When Ta2Nb2TiC5 (space group R3m) is calculated with SOGGA, the density of states within about 0.4 eV of the Fermi energy is 0.330 states/eV per atom.
When Y8C3NS4 (space group R-3m) is calculated with r2SCAN+SOC, the density of states within about 0.4 eV of the Fermi energy is 0.144 states/eV per atom.
We ran rev-vdW-DF2 on a neutral silver interstitial in Ca3Pd7Ag2 (space group C2/m) (36-atom simulation cell, with respect to the elemental phases) (remark: doubtful: it includes the strain energy of another functional's geometry) and found that its defect formation enthalpy ΔHf is 1.02 eV.
We ran r2SCAN on a substitutional copper impurity at the rhodium site (site 4 of 4) in Ru3Rh4Co7 (space group P3m1) (25% Cu-doped) and found that its unit-cell edge length a is 2.617 Å, its cell length c is 28.93 Å, its average distance from the dopant site to its 12 nearest neighbors is 2.610 Å and its volumetric strain based on volume per atom is -1.039 %.
When a substitutional germanium impurity at the nickel site in Ba2NiBiO6 (space group Fm-3m) (1 out of 4) is calculated with r2SCAN, the density of states within about 0.4 eV of the Fermi energy is 0.169 states/eV per atom.
We ran LDA on La substituting for Zr (8-fold site) in Zr3GeO8 (space group I-42m) (1 in 12) (remark: doubtful: it includes the strain energy of another functional's geometry) and found that its substitutional energy is 3.59 eV.
When a neutral arsenic-site vacancy in Ga4NP2As (space group P3m1) (32-atom simulation cell, with respect to the elemental phases) is calculated with r2SCAN, the defect formation enthalpy ΔHf is 2.71 eV.
We ran HSE06 on a substitutional tungsten impurity at the molybdenum site in MoVSe2Te2 (space group P3m1) (1 out of 4) (remark: doubtful: it includes the strain energy of another functional's geometry) and found that its substitutional energy is 0.47 eV.